formula, case, functional, remark, result
"TiSi2(001) (C54, bare) vs. SiO2 (amorphous, 4.1 OH/nm²)", "initial uptake of (1-ethyl-1,4-cyclohexadiene)(ethylbenzene)ruthenium with no inhibitor, at 10 Pa precursor", transition-state theory on rev-vdW-DF2//r2SCAN+rVV10 (no better than guessing on published processes), "this method missed its lab check on sticking probabilities; first steps on ideal surfaces, not a film's selectivity; one patch of a glass that a learned potential made; the limits are for a further step that takes 1 s or no time; the reference surface relaxed to a lower form; the slab has a lower form; this approach missed its lab check on selectivity; uptake on SiO2 is rough; uptake on TiSi2(001) may be too high", "lower-bound log₁₀ uptake-rate ratio, TiSi2(001)/SiO2, at 150 °C 0.5; upper bound on log10(r_TiSi2(001)/r_SiO2) at 150 °C 6.6; upper bound on log10(r_TiSi2(001)/r_SiO2) at 350 °C 9.3"
"Ru (0001), bare", "reaction [C4H9S]* + Si(OH)(OtBu)3 → OH* + [C4H9S]Si(OtBu)3 (Si(OH)(OtBu)3 = tris(tert-butoxy)(hydroxy)silane) at a full inhibitor layer of butanethiol (bound by BuSH → C4H9S* + ½ H2; 5.7 per nm²), less one molecule per cell,, 1.57 nm² surface unit cell, gas-phase pressure of 10 Pa", transition-state theory on r2SCAN+rVV10, "not checked against measurements; a surface atom is drawn up, over an unknown barrier; an inhibitor lifts off the surface, over an unknown barrier; from a constrained structure, not a true saddle; with estimated vibrations", "lg(A/s⁻¹) for the forward reaction of the adsorbed reactant, T = 250 °C 13.5; decadic logarithm of the rate coefficient in s⁻¹ for reaction out of the adsorbed state at 250 °C -56.4"
amorphous HfO2 surface with an OH density of 6.7 nm⁻², "ZrCl4 adsorbed on a full inhibitor layer of butanethiol (bound by BuSH + OH* → C4H9S* + H2O; 3.3 per nm²), 1.19 nm² supercell", transition-state theory on r2SCAN+rVV10, not checked against measurements; one patch of a glass that a learned potential made; with estimated vibrations, activation energy for molecular desorption from the Arrhenius equation at 250 °C 1.56 eV; log10 of the prefactor of molecular desorption in s⁻¹ at 250 °C 19.1; log10 of the rate coefficient for molecular desorption in s⁻¹ at 150 °C 0.5; log10 of the rate coefficient for molecular desorption in s⁻¹ at 250 °C 4.0; log10 of the rate coefficient for molecular desorption in s⁻¹ at 350 °C 6.5
"W (110), bare", "reaction [C2H5S]* + Hf(NMe2)4 → NMe2* + [C2H5S]Hf(NMe2)3 (Hf(NMe2)4 = tetrakis(dimethylamido)hafnium) at a full inhibitor layer of diethyl disulfide (bound by Et2S2 → 2 C2H5S*; 2.7 per nm²), 1.48 nm² supercell", r2SCAN+rVV10, -, partial charge of the reacting W atom at the transition state from Bader analysis 0.21 e; partial charge of the reacting S atom at the transition state from Bader analysis -0.57 e; partial charge of the reacting Hf atom at the transition state from Bader analysis 2.42 e; partial charge of the reacting N atom at the transition state from Bader analysis -1.18 e
"AlN(0001), with NH2 on three in four of the top Al atoms and NH3 on the rest, carrying the product of N-H* + MoO2(acac)2 → N-MoO(OH)(acac)2*", "reaction MoO(OH)(acac)2* + H2 → MoHO(OH)(acac)* + Hacac, 1.00 nm² cell", optB88-vdW//r2SCAN+rVV10, not checked against measurements; an unconfirmed saddle; the polar slab has an unscreened field; the precursor's own reaction is doubtful; the saddle covers only part of the step, TS energy relative to separated reactants 0.80 eV
"model Ru native oxide: disordered RuO2 overlayer on Ru(0001), 3.8 OH per nm²", "tetrakis(dimethylamido)molybdenum adsorbed, 1.57 nm² supercell", r2SCAN+rVV10, includes a change of the surface's moments; includes a rearrangement of the surface; one patch of a glass that a learned potential made, minimum interatomic distance between Mo of the adsorbed molecule and O of the substrate surface 2.01 Å; minimum interatomic distance between N of the adsorbed molecule and Ru of the substrate surface 2.09 Å; maximum Mo-N bond elongation upon adsorption 15 %; net Bader charge on the adsorbed molecule 1.19 e
amorphous SiO2 surface with an OH density of 4.1 nm⁻², "bis(1-dimethylamino-2-propoxo)nickel adsorbed on a full inhibitor layer of (dimethylamino)trimethylsilane (bound by SiMe3(NMe2) + H* → SiC3H9* + C2H7N; 2.8 per nm²), 1.45 nm² supercell", transition-state theory on optB88-vdW//r2SCAN+rVV10, not checked against measurements; crowded by its periodic images; one patch of a glass that a learned potential made; the slab has a lower form; with estimated vibrations, log10 of the rate coefficient for molecular desorption in s⁻¹ at 150 °C 9.7; log10 of the rate coefficient for molecular desorption in s⁻¹ at 250 °C 11.5; log10 of the rate coefficient for molecular desorption in s⁻¹ at 350 °C 12.7
"W native oxide, modeled as a-WO3 with 4.1 OH/nm²", "reaction O-H* + MoO2Cl2 → O-MoO2Cl* + HCl at a full inhibitor layer of trimethoxy(propyl)silane (bound by Si(nPr)(OMe)3 + H* → SiC5H13O2* + CH4O; 2.0 per nm²), less one molecule per cell,, 1.46 nm² supercell", r2SCAN+rVV10, "not checked against measurements; from a constrained structure, not a true saddle; one patch of a glass that a learned potential made", "TS energy relative to separated reactants -0.47 eV; activation energy Ea referenced to the adsorbed state 0.43 eV; inhibitor-induced shift in transition-state energy (inhibited minus uninhibited surface, each at its best site) -0.18 eV"
bare a-Al2O3, "reaction Ru(tmm)(CO)3 → Ru(tmm)(CO)2* + CO (Ru(tmm)(CO)3 = tricarbonyl(trimethylenemethane)ruthenium), 1.11 nm² surface unit cell, gas-phase pressure of 10 Pa", transition-state theory on optB88-vdW//r2SCAN+rVV10, r2SCAN+rVV10 missed its lab check on sticking probabilities; one patch of a glass that a learned potential made; the adsorbed molecule has a nearly broken bond, kB T² d ln k/dT for the reaction from the adsorbed state at 250 °C 1.29 eV; decadic logarithm of the rate coefficient in s⁻¹ for reaction out of the adsorbed state at 250 °C 2.3
OH-terminated a-MoO3 (4.1 OH/nm²) as a model for molybdenum native oxide, "Mo(C6H6)2 adsorbed, 1.46 nm² supercell", transition-state theory on rev-vdW-DF2//r2SCAN+rVV10, not checked against measurements; a structure isn't fully relaxed; one patch of a glass that a learned potential made, activation energy for molecular desorption from the Arrhenius equation at 250 °C 1.85 eV; log10 of the rate coefficient for molecular desorption in s⁻¹ at 150 °C -4.5; log10 of the rate coefficient for molecular desorption in s⁻¹ at 250 °C -0.3; log10 of the rate coefficient for molecular desorption in s⁻¹ at 350 °C 2.5; log10 of the rate coefficient for molecular desorption in s⁻¹ at 450 °C 4.6
bare Cu(110), "reaction Hf(NMe2)4 → C8H23HfN4* + H* (by C-H scission; Hf(NMe2)4 = tetrakis(dimethylamido)hafnium) at a full inhibitor layer of aniline (bound by aniline → C6H6N* + ½ H2; 3.7 per nm²), 1.08 nm² cell, gas at 10 Pa", transition-state theory on optB88-vdW//r2SCAN+rVV10, not checked against measurements; assumes that the H is carried off; with estimated vibrations, "log10 of the net turnover frequency in s⁻¹ at 150 °C, neglecting competing reactions -9.3; log10 of the net turnover frequency in s⁻¹ at 250 °C, neglecting competing reactions -8.6; log10 of the net turnover frequency in s⁻¹ at 350 °C, neglecting competing reactions -8.0"
bare Rh(111), "reaction MoO2Cl2 → MoO2Cl* + Cl*, 0.99 nm² cell", RPBE//r2SCAN+rVV10, not checked against measurements; its electronic state is in doubt; r2SCAN+rVV10's magnetism here may be an artefact, "ΔEr for forming the adsorbed products from the non-interacting reactants, with the surface annealed -0.95 eV"
"Mo (110), bare", "full inhibitor layer of iodoethane (bound by EtI → C2H5* + I*), supercell area 1.54 nm², surface density 2.6 molecules per nm²", r2SCAN+rVV10, this method missed its lab check on layers' densities and losses, average reaction energy per molecule -3.69 eV
clean TiN(100) surface, "reaction [C4H9S]* + WOCl4 → Cl* + [C4H9S]WOCl3* at a full inhibitor layer of butanethiol (bound by BuSH → C4H9S* + ½ H2; 5.6 per nm²), less one molecule per cell,, 1.78 nm² surface unit cell, gas-phase pressure of 10 Pa", transition-state theory on r2SCAN+rVV10, "not checked against measurements; from a constrained structure, not a true saddle; other bonds change too; the reference layer relaxed to a lower form; the top may be a constrained point on the way into the layer; with estimated vibrations", "decadic logarithm of the reverse reaction rate constant, k in s⁻¹, at 400 °C 3.2"
"Ge(100)-(2×1), with one H on each dimer atom", "reaction Mo(CO)6 → Mo(CO)5* + CO, 1.28 nm² cell, gas at 10 Pa", transition-state theory on optB88-vdW//r2SCAN+rVV10, r2SCAN+rVV10 missed its lab check on sticking probabilities, "log10 of the net turnover frequency in s⁻¹ at 150 °C, neglecting competing reactions -8.9; log10 of the net turnover frequency in s⁻¹ at 250 °C, neglecting competing reactions -7.1; log10 of the net turnover frequency in s⁻¹ at 350 °C, neglecting competing reactions -5.8; log10 of the net turnover frequency in s⁻¹ at 450 °C, neglecting competing reactions -4.8"
"hydroxylated wurtzite ZnO(0001), with 5.6 bridging OH per nm²", "reaction C6H6N* + H* → aniline at a full inhibitor layer of aniline (bound by aniline + OH* → C6H6N* + H2O; 4.9 per nm²), 1.44 nm² cell", transition-state theory on rev-vdW-DF2//r2SCAN+rVV10, r2SCAN+rVV10 missed its lab check on layers' densities and losses; the initial surface has a lower form; the loss may only thin the layer; the polar slab has an unscreened field, "log10 of the net turnover frequency in s⁻¹ at 150 °C, neglecting competing reactions -5.4; log10 of the net turnover frequency in s⁻¹ at 250 °C, neglecting competing reactions -1.9; log10 of the net turnover frequency in s⁻¹ at 350 °C, neglecting competing reactions 0.5; log10 of the net turnover frequency in s⁻¹ at 450 °C, neglecting competing reactions 2.2"
"Pt (111), bare", "reaction HfCl4 → HfCl3* + Cl* at a full inhibitor layer of pyridine (bound by pyridine → C5H4N* + ½ H2; 4.2 per nm²), 1.67 nm² supercell", r2SCAN+rVV10, "not checked against measurements; the inhibitors move aside, over an unknown barrier", "TS energy relative to separated reactants 0.92 eV; activation energy Ea referenced to the adsorbed state 1.52 eV; inhibitor-induced shift in transition-state energy (inhibited minus uninhibited surface, each at its best site) 2.61 eV; reaction energy from the separated reactants to the adsorbed products 0.92 eV"
"amorphous Si3N4 with 4.3 NH2 and 4.3 NH per nm², carrying the product of N-H* + CoCp2 → N-Co(C5H5)* + CpH", "reaction Co(C5H5)* + H2 → CoH(C5H5)* + H* (with that H on an atom that held the fragment), 1.16 nm² cell", optB88-vdW//r2SCAN+rVV10, not checked against measurements; a bond of the adsorbed molecule is much longer than in the gas; includes a rearrangement of the surface; its edge-sharing tetrahedra may be unusually reactive; one patch of a glass that a learned potential made; the precursor's own reaction is doubtful; the reference surface relaxed to a lower form; the slab has a lower form, activation energy Ea referenced to the adsorbed state 0.81 eV
amorphous Ta2O5 surface with an OH density of 4.7 nm⁻², "reaction [C2H3O2]H* + Ru(EtCp)2 → [C2H3O2]Ru(EtCp)* + EtCpH (Ru(EtCp)2 = bis(ethylcyclopentadienyl)ruthenium) at a full inhibitor layer of acetic acid (bound by AcOH + OH* → C2H3O2* + H2O; 3.9 per nm²), 1.27 nm² surface unit cell, gas-phase pressure of 10 Pa", transition-state theory on optB88-vdW//r2SCAN+rVV10, not checked against measurements; one patch of a glass that a learned potential made; the reference layer relaxed to a lower form; the slab has a lower form; with estimated vibrations, log10 of the rate coefficient for desorption of the gaseous product in s⁻¹ at 250 °C 8.8; log10 of the reactive sticking coefficient at 250 °C -9.5
Si(110) covered by a monolayer of hydrogen (one atom bound to each uppermost Si), "MoOCl4 adsorbed, 1.25 nm² surface unit cell, gas-phase pressure of 10 Pa", transition-state theory on optB88-vdW//r2SCAN+rVV10, not checked against measurements; an electron probably moves on adsorption, "log10 of the equilibrium fractional coverage by the intact molecule at 250 °C, ignoring reactions -5.8"
"Cu2O(100) with 5.6 bridging OH per nm² (a model of copper's native oxide), carrying the product of Ru(C6H6)(chd) → C12H13Ru* + H* (by C-H scission, and then H2O leaves to the gas, taking the surface's OH with it)", "reaction Ru(chd)(C6H5)* + H2 → RuH(C6H5)(chd·H)*, 1.43 nm² supercell", r2SCAN+rVV10, not checked against measurements; a barrierless path may exist; a lower path may exist; the precursor's own reaction is doubtful, activation energy Ea referenced to the adsorbed state 1.59 eV; TS energy relative to separated reactants 1.49 eV
bare C54-TiSi2(001), "reaction C4H10O3P* + H2O → BuPO3H2 + OH* at a full inhibitor layer of butylphosphonic acid (bound by BuPO3H2 → PC4H10O3* + H*; 3.8 per nm²), 1.57 nm² cell, gas at 10 Pa", transition-state theory on r2SCAN+rVV10, this method missed its lab check on layers' densities and losses; the slab has a lower form, −kB d ln k_des/d(1/T) of the gaseous product at 250 °C 2.84 eV; log10(ν_des / s⁻¹) of the gaseous product at 250 °C 20.8; log10 of the rate coefficient for desorption of the gaseous product in s⁻¹ at 250 °C -6.5